## intermetallic YFe5 (P6/mmm)
GGA-PBE results
net spin moment: 1.60 μB per atom

## intermetallic NiZn3 (Fm-3m)
r²SCAN results
net spin moment: 0.00 μB per atom

## cesium rubidium tantalum oxide CsRbTa2O6 (C2/m)
r²SCAN results
net spin moment: 0.00 μB per atom

## Hf5Ni8Ga3 (Pm-3m)
GGA-PBE results
net spin moment: 0.00 μB per atom

## NaCuSnSe2 (P3m1)
HSE results
net spin moment: 0.00 μB per atom

## Si2B2O7 (P6mm)
r²SCAN results
net spin moment: 0.00 μB per atom

## Li5CSe2 (I4/m)
r²SCAN results
net spin moment: 0.00 μB per atom

## SnS2 (P-3m1)
GGA-PBE results
net spin moment: 0.00 μB per atom

## BiGeTe3 (R-3)
r2SCAN+D4 results
net spin moment: 0.00 μB per atom

## palladium tin antimonide Pd6SnSb (Fm-3m)
r²SCAN results
net spin moment: 0.00 μB per atom

## NaBa2AgP2 (P-6m2)
r2SCAN+rVV10 results
net spin moment: 0.00 μB per atom

## Li11Mn5SbO18 (Fdd2)
r2SCAN+U results
remark: the magnetic order is undecided
net spin moment: 0.43 μB per atom